| formula | space group | method | result |
|---|---|---|---|
| Li₃AmP₂ | P3̄m1 | DFT-r2SCAN | Drude plasma energy ħΩ_p 2.52 eV; Fermi-surface rms average of v_F 2.81 ×10⁵ m/s; ρ_0λ product 22.7 ×10⁻¹⁶ Ω m²; minimum plasma frequency 0.99 eV; ω_p,max 3.00 eV; ρ × λ (best axis) 16.4 ×10⁻¹⁶ Ω m² |
| Pt₃ZnAl₂ | P4/mmm | DFT-r2SCAN | Drude plasma energy ħΩ_p 6.86 eV; Fermi-surface rms average of v_F 8.35 ×10⁵ m/s; ρ_0λ product 10.8 ×10⁻¹⁶ Ω m²; minimum plasma frequency 5.54 eV; ω_p,max 8.93 eV; ρ × λ (best axis) 7.64 ×10⁻¹⁶ Ω m² |
| ZrRhCu | Imm2 | DFT-r2SCAN | Drude plasma energy ħΩ_p 4.08 eV; Fermi-surface rms average of v_F 5.15 ×10⁵ m/s; ρ_0λ product 16.0 ×10⁻¹⁶ Ω m²; minimum plasma frequency 3.45 eV; ω_p,max 5.09 eV; ρ × λ (best axis) 9.93 ×10⁻¹⁶ Ω m² |
| La₄CoAu₃ | P4/mmm | DFT-r2SCAN | Drude plasma energy ħΩ_p 3.88 eV; Fermi-surface rms average of v_F 4.18 ×10⁵ m/s; ρ_0λ product 15.1 ×10⁻¹⁶ Ω m²; minimum plasma frequency 2.71 eV; ω_p,max 4.35 eV; ρ × λ (best axis) 12.2 ×10⁻¹⁶ Ω m² |
| AgCrUS4 | Imma | DFT-r2SCAN | Drude plasma energy ħΩ_p 0.33 eV; Fermi-surface rms average of v_F 1.38 ×10⁵ m/s; ρ_0λ product 710 ×10⁻¹⁶ Ω m²; minimum plasma frequency 0.26 eV; ω_p,max 0.43 eV; ρ × λ (best axis) 409 ×10⁻¹⁶ Ω m² |
| Co7Ir | Fm-3m | DFT-r2SCAN | Drude plasma energy ħΩ_p 6.16 eV; Fermi-surface rms average of v_F 4.93 ×10⁵ m/s; ρ_0λ product 7.48 ×10⁻¹⁶ Ω m²; spin polarization of the current 20 % |
| Ca₂MnAlSe₅ | Cmc2₁ | DFT-r2SCAN | Drude plasma energy ħΩ_p 1.47 eV; Fermi-surface rms average of v_F 3.23 ×10⁵ m/s; ρ_0λ product 78.1 ×10⁻¹⁶ Ω m²; minimum plasma frequency 1.43 eV; ω_p,max 1.50 eV; ρ × λ (best axis) 61.9 ×10⁻¹⁶ Ω m² |
| YNi₆Si₄ | P6̄m2 | DFT-r2SCAN | Drude plasma energy ħΩ_p 3.48 eV; Fermi-surface rms average of v_F 3.39 ×10⁵ m/s; ρ_0λ product 15.6 ×10⁻¹⁶ Ω m²; minimum plasma frequency 3.10 eV; ω_p,max 4.12 eV; ρ × λ (best axis) 10.5 ×10⁻¹⁶ Ω m² |
| Ti₂Pd₉Sn | P4/mmm | DFT-r2SCAN | Drude plasma energy ħΩ_p 2.09 eV; Fermi-surface rms average of v_F 4.49 ×10⁵ m/s; ρ_0λ product 52.6 ×10⁻¹⁶ Ω m²; minimum plasma frequency 1.56 eV; ω_p,max 2.31 eV; ρ × λ (best axis) 43.3 ×10⁻¹⁶ Ω m² |
| Mg8Ag6Zn | R-3 | DFT-r2SCAN | Drude plasma energy ħΩ_p 6.16 eV; Fermi-surface rms average of v_F 8.38 ×10⁵ m/s; ρ_0λ product 11.6 ×10⁻¹⁶ Ω m²; minimum plasma frequency 6.01 eV; ω_p,max 6.24 eV; ρ × λ (best axis) 11.6 ×10⁻¹⁶ Ω m² |
| YHgPb₂ | P4/mmm | DFT-r2SCAN | Drude plasma energy ħΩ_p 6.69 eV; Fermi-surface rms average of v_F 9.83 ×10⁵ m/s; ρ_0λ product 11.8 ×10⁻¹⁶ Ω m²; minimum plasma frequency 5.90 eV; ω_p,max 7.06 eV; ρ × λ (best axis) 10.9 ×10⁻¹⁶ Ω m² |
| CuPdS₂ | Pmna | DFT-r2SCAN | Drude plasma energy ħΩ_p 2.91 eV; Fermi-surface rms average of v_F 4.56 ×10⁵ m/s; ρ_0λ product 27.3 ×10⁻¹⁶ Ω m²; minimum plasma frequency 2.37 eV; ω_p,max 3.37 eV; ρ × λ (best axis) 21.0 ×10⁻¹⁶ Ω m² |